Calculations on CC(O)O* dissociation into CO$_2$* and C* on Mo(321) with harmonic transition-state theory on RPBE//rev-vdW-DF2 (remark: the saddle has no imaginary mode on a rigid slab; the barrier may be too low, as DFT didn't follow the whole path) yield a log10 k$_f$(200 °C) in s⁻¹ of 3.5, a log10 k$_f$(300 °C) in s⁻¹ of 5.1, a log10 k$_f$(400 °C) in s⁻¹ of 6.3 and a log10 of the site-normalized backward rate constant in s⁻¹ at unit coverages, 300 °C of 5.1.

Calculations on the dissociation of adsorbed CH$_3$C(CH)CHC(CH$_3$)CH$_2$O into adsorbed CH$_3$C(C)CHC(CH$_3$)CH$_2$O and H on Ru(0001) with harmonic transition-state theory on optB88-vdW//rev-vdW-DF2 (remark: the same calculation in rev-vdW-DF2 missed its lab check on barriers) yield a log10 k$_f$(200 °C) in s⁻¹ of 11.4, a log10 k$_f$(300 °C) in s⁻¹ of 11.7, a log10 k$_f$(400 °C) in s⁻¹ of 12.0 and a log10 of the site-normalized backward rate constant in s⁻¹ at unit coverages, 300 °C of 7.8.